Calculated properties

Calculations on SnCu4Au (F-43m) with HSEsol yield a DOS within ~0.4 eV of EF of 0.318 states/eV per atom.
With r2SCAN, we obtain for a neutral vacant Sn site in Sn2CsBr5 (Fmmm) (32-site supercell, all Δμ = 0 relative to the elemental phases) a ΔEf of 2.0 eV.
With r2SCAN+rVV10, we obtain for the (10-11) surface of Au3Ba4 (R-3m) (t_film = 9.4 Å) a DOS within ~0.2 eV of EF of 0.933 states/eV per atom.
Calculations on the (0001) surface of NiGeO3 (R-3) (t_film = 4.5 Å) with LDA+U+SOC yield a VBM depth below vacuum of 6.3 eV.
With LDA, we obtain for substitutional Zn on the Al site (next to 4 N) in Al3N2As (P63mc) (substituted fraction x = 1/24) a DOS within ~0.4 eV of EF of 0.094 states/eV per atom.
Calculations on the (110) surface of ordered W0.75Mo0.25N (Pmn21) (t_film = 8.1 Å) with HSE06 yield a work function of 3.8 eV.
With r2SCAN, we obtain for NiTiGe half-Heusler an a of 5.619 Å, a ρ of 6.710 g cm⁻³, a nearest-neighbor distance averaged over all atoms of 2.433 Å and a shortest interatomic distance d_min of 2.433 Å. In experiments on NiTiGe (NiTiSi type, Pnma), the density is 7.11 g/cm³ (293 K, X-ray density, X-ray diffraction).
With HSE06, we obtain for the (100) surface of SnMg3Se4 (I-42m) (t_film = 15.4 Å) a VBM depth below vacuum of 5.7 eV.
Calculations on substitutional S on the P site in Ta3AsP2 (P-6m2) (substituted fraction x = 1/8) with r2SCAN yield a DOS within ~0.4 eV of EF of 0.180 states/eV per atom.
Calculations on the (11-20) surface of ZnCaSbH (R3m) (t_film = 8.6 Å) with HSE06 yield a specific surface energy of 0.5 J m-2.
With HSE06, we obtain for Ta8Sc (I4/mmm) a calculated energy gap of 0.0 eV.
Calculations on the (100) surface of WTa4 (I4/m) (t_film = 7.3 Å) with LDA yield a DOS within ~0.2 eV of EF of 0.989 states/eV per atom.
With PBEsol+DMFT, we obtain for a neutral vanadium-on-Ta antisite (site 2 of 2) in VTa4N5 (P-6m2) (40-atom supercell) a maximum long-time d-shell magnetic moment in the paramagnetic phase of 0.053 μ_B and a maximum equal-time d-shell moment of 1.691 μ_B.
With PBEsol, we obtain for a neutral vacant Fe site in Fe2CaSi2 (I4/mmm) (25-atom supercell) a DOS within ~0.4 eV of EF of 0.853 states/eV per atom, a near-EF spin polarization of -33.42 %, a net magnetic moment of the simulation cell (spin only) of 6.56 μ_B and a maximum atom-resolved spin moment of 0.934 μ_B.
With PBEsol, we obtain for a neutral vacant Y site (14-fold site) in In3Y9O2 (P-3m1) (28-atom supercell) a DOS within ~0.4 eV of EF of 0.784 states/eV per atom.
Calculations on the (010) surface of Ga3InPSb3 (P1) (t_film = 10.7 Å) with r2SCAN yield a VBM depth below vacuum of 4.8 eV.